{"formula": "PH₃ on clean Ti(0001)", "case": "coverage 0.84 per nm², reacted: split into P (on Ti) and 3 × H (on Ti), 3 P-H bonds opened", "xc": "r²SCAN+rVV10", "remark": "this method missed its lab check; the slab's magnetism is unchecked; the slab's magnetism is probably much exaggerated", "energy of reactive adsorption from the gas phase, negative for exothermic adsorption [eV]": -5.85}
{"formula": "(101)-oriented alpha-cristobalite SiO₂ with a silanol number of 4.9 OH/nm2 (all single silanols)", "case": "reaction O-SiH(NMe2)2* + OH → O-Si(NMe2)2* + H2O (hydrogen abstraction by a radical; following O-H* + SiH(NMe2)3 → O-SiH(NMe2)2* + HNMe2; the grafted Si is bonded to one O of the surface), 1.63 nm² supercell", "xc": "rev-vdW-DF2//r²SCAN+rVV10", "remark": "not checked against measurements; no saddle was found", "overall E_a (max. rise from any state to a later state, incl. desorption) [eV]": 0.23}
{"formula": "clean W(110) surface", "case": "reaction SiH3(NSi2H6) → SiH2(NSi2H6)* + H*, at a gas pressure of 10 Pa, in a 1.13 nm² simulation cell", "xc": "transition-state theory on r²SCAN+rVV10", "remark": "this method missed its lab check on sticking probabilities; assumes that the H is carried off", "log10 of the site-normalised net rate (s⁻¹) at 150 °C, parallel reactions not considered": 4.4, "log10 of the site-normalised net rate (s⁻¹) at 250 °C, parallel reactions not considered": 4.3, "log10 of the site-normalised net rate (s⁻¹) at 350 °C, parallel reactions not considered": 4.3, "log10 of the site-normalised net rate (s⁻¹) at 450 °C, parallel reactions not considered": 4.3}
{"formula": "V_O near the a-HfO₂/a-InGa₃Zn₂O₈ interface", "case": "0.7 Å into the amorphous InGa3Zn2O8 from interface 2, total charge 0, reaction: the O vacancy + H2 → 2 H on its cations", "xc": "DFT-r2SCAN", "remark": "one path at one site in one model; may include a change elsewhere in the stack; not checked against measurements", "final-state energy, E_FS, with the bare neutral site and H₂ in the gas phase as the energy zero [eV]": -0.66}
{"formula": "monoclinic (P21/c) HfO2 with uncompensated vacancies on 1.56% of the O sites", "case": "stress-free, Hf32O63 cell", "xc": "DFT-r2SCAN", "remark": "not checked against measurements", "relative energy with respect to the ferroelectric Pca2_1 phase [meV per formula unit]": -56.0}
{"formula": "amorphous InGaZnO₄", "case": "O atom (bonded to 1 In, 1 Ga and 2 Zn; 3.41 Å from the defect) at an O vacancy holding one H (charge +1; as H on metal; the missing O was bonded to 1 In, 1 Ga and 2 Zn; nearest metals Zn at 2.1 Å, Ga at 2.1 Å, In at 2.1 Å, Zn at 2.3 Å and Zn at 3.3 Å)", "xc": "DFT-r2SCAN", "remark": "such values missed their lab check; a learned potential made the glass", "¹⁷O C_Q [MHz]": -2.91, "EFG asymmetry parameter η": 0.22}
{"formula": "gas-phase reaction BiH2(CF3) → BiH + CHF3", "xc": "PBE0-D3(BJ)", "remark": "not checked against measurements; spin-orbit coupling is treated only roughly", "reaction enthalpy change, ΔH_rxn (298 K) [kJ mol⁻¹]": -31.4, "ΔS(298 K, 1 bar) for the reaction [J/(mol K)]": 124}
{"formula": "w-GaN:Gd with Gd at 16.7% of cation sites", "case": "(0001) film, +1% biaxial strain, one Ga₄₀Gd₈N₄₈ SQS", "xc": "DFT (LDA)", "remark": "not checked against measurements", "static relative permittivity ε_r normal to c at constant strain": 11.30, "static relative permittivity ε_r along c at constant strain": 13.30}
{"formula": "hafnia", "sg": "Pca2₁", "case": "substitutional calcium on the hafnium site, dopant-favourable growth limit, (Δμ_Ca, Δμ_Hf) = (-5.8, -9.15) eV with respect to the elements", "xc": "r²SCAN with HSE06 band edges", "remark": "not checked against measurements", "formation energy E_f of the defect with charge 0 for a Fermi level at the top of the valence band [eV]": 3.79, "formation energy E_f of the defect with charge -2 for a Fermi level at the top of the valence band [eV]": 5.62, "midgap formation energy [eV]": -0.47}
{"formula": "splitting of chemisorbed Al(CH₃O)Cl into adsorbed Al(CH₃O) and a chlorine adatom on Al-terminated Al₃Ta(110)", "xc": "rev-vdW-DF2", "remark": "this method missed its lab check; the top lies below the separated reactants or products", "forward barrier E_a,fwd, referenced to the adsorbed reactant [eV]": 0.73}
{"formula": "the gas-phase dissociation SbCl3(PH3) → SbCl3 + PH3", "xc": "CCSD(T)//ωB97X-D3(BJ)", "remark": "not checked against measurements", "bond cleavage energy at 0 K [eV]": 0.12}
{"formula": "electron-induced dipolar dissociation of gaseous IrF₃(NH₂) into F⁻ and IrF₂(NH₂)⁺", "xc": "ωB97M-V//ωB97X-D3(BJ)", "remark": "not checked against measurements", "thermodynamic energy threshold E_thr at 0 K [eV]": 9.27}
{"formula": "MoCp2Cl2 adsorbed on Mo(110)", "xc": "rev-vdW-DF2", "remark": "some starts fell apart, so it may be short-lived", "ΔZPE of adsorption [eV]": -0.24, "Bader net charge Q_ads [e]": -1.68, "adsorbate-induced work function change, one adsorbate per 1.75 nm² [eV]": -0.89, "harmonic ν_max of the adsorbate [1/cm]": 3154}
{"formula": "bare TiN(100)", "case": "tricarbonyl(cycloheptatriene)molybdenum adsorbed, 1.16 nm² cell, gas at 10 Pa", "xc": "transition-state theory on rev-vdW-DF2//r²SCAN+rVV10", "remark": "not checked against measurements; the adsorbed molecule has a nearly broken bond", "log₁₀ of the equilibrium fractional surface coverage of the undissociated molecule at 250 °C, reactions excluded": 0.0}
{"formula": "hexagonal palladium silicide", "case": "orientation-averaged, single crystal, diffuse surface scattering (p = 0)", "xc": "PBEsol + a Boltzmann size-effect model", "remark": "not checked against measurements; its bulk resistivity comes from a calculation that missed its lab check", "square-wire resistivity at 295 K and 5 nm linewidth [μΩ-cm]": 59.9, "square-wire resistivity at 295 K and 10 nm linewidth [μΩ-cm]": 39.9, "square-wire resistivity at 295 K and 20 nm linewidth [μΩ-cm]": 29.8, "square-wire resistivity at 295 K and 50 nm linewidth [μΩ-cm]": 24.0}
{"formula": "amorphous In2O3", "case": "In atom (bonded to 6 O at 2.06 to 2.34 Å), defect-free, quenched sample 3", "xc": "HSE06 on r²SCAN geometries", "remark": "such values missed their lab check, which had only other elements; a learned potential made the glass", "¹¹⁵In C_Q [MHz]": 215}
{"formula": "Al on Si's site in a stack of amorphous SiO2 between TiN(001) electrodes with 1.7 more O per nm²", "case": "2.1 Å from the electrode's outer plane at interface 1, at a site bonded to 1 N + 3 O, 8.6×10¹³ per cm²", "xc": "DFT-PBEsol", "remark": "one site in one model", "number of electrons the electrode gains from the defect, from Bader analysis": -0.52, "Bader charge of the Al atom [e]": 2.50}
{"formula": "4H-SiC", "sg": "P63mc", "case": "B on C's site next to O on C's site, 4H polytype, charge 0, spin 1/2, on the hexagonal site of C and the quasi-cubic site of C, about Cs symmetry, nucleus: B with 4 Si at 1.89 to 1.96 Å, part of the defect, 3.16 Å from the atom with the most spin", "xc": "r²SCAN on HSE06 geometries", "¹¹B quadrupolar coupling constant C_Q [MHz]": 0.47, "integrated spin magnetization in the atom's Voronoi volume [electrons]": 0.004}
{"formula": "(CH₃)₃CNH₂ adsorbed on tetragonal MoSi₂(110) with mixed Mo/Si termination", "xc": "r²SCAN+rVV10//rev-vdW-DF2", "remark": "the same calculation in rev-vdW-DF2 missed its lab check on binding energies", "ΔG_ads (harmonic approximation, 200 °C, 10 Pa) [eV]": -0.10, "ΔG_ads (harmonic approximation, 300 °C, 10 Pa) [eV]": 0.16, "ΔG_ads (harmonic approximation, 400 °C, 10 Pa) [eV]": 0.42}
{"formula": "interstitial O₂ in a-InGaZnO with In:Ga:Zn = 4:2:3", "case": "located by a void, where at net charge 0 it sits as triplet molecular O₂, one O free of metal bonds and the other forming a 2.59 Å In–O bond, electron chemical potential at the CBM, gaseous O₂ as reference state", "xc": "HISS", "remark": "a learned potential made the glass; not checked against measurements, and a related check on crystals missed; without dispersion; one site in one model; includes a lasting rearrangement of the glass", "E_f (q = -1) [eV]": -0.33}
{"formula": "(431) twin interface in beta-tin", "xc": "DFT-r2SCAN", "remark": "r2SCAN puts another bulk phase lower; a lower structure may exist", "nearest-neighbor Sn-Sn distance [angstrom]": 2.93}
{"formula": "peroxide O-O dimer (self-trapped holes, defect charge +2) in amorphous In-Ga-O (1:2 In:Ga)", "case": "located within a few Å of an O atom contributing to the VBM, whose bonds were originally 1.80 Å to Ga and 2.13 and 2.20 Å to In, ε_F at the CBM, relative to the defect-free host", "xc": "DD-PBE0", "remark": "a learned potential made the glass; not checked against measurements, and a related check on crystals missed; one site in one model", "E_f (q = +2) [eV]": 4.29}
{"formula": "IrAl", "sg": "Pm-3m", "case": "free-standing 1.05 nm thick (100) film, 7 atomic layers, both faces Al-terminated", "xc": "DFT-r2SCAN", "remark": "magnetic here, unlike the bulk, perhaps spuriously", "largest atomic moment, m_max [Bohr magnetons]": 0.19, "minimum atomic magnetic moment m_min (negative when opposite to the largest moment) [Bohr magnetons]": 0.00, "Σμ_i over all atoms in the 7-atom cell [Bohr magnetons]": 0.71}
{"formula": "isolated Ti⁰–Ta⁰ atom pair", "case": "ΔE = E_pair − ΣE_atom, lowest electronic state identified", "xc": "scalar-relativistic MP2", "remark": "not checked against measurements; lacks spin-orbit coupling, which matters here; less sure, as one determinant describes the pair poorly; far from CCSD(T), as second order isn't enough", "interatomic potential at 1.6 Å [eV]": -0.188, "interatomic potential at 1.8 Å [eV]": -3.500}